DFT results

r²SCAN run on Ag6GeO4(SO4) (I41/amd) finished: sulfidation energy with H2S = -3.85 eV per H₂S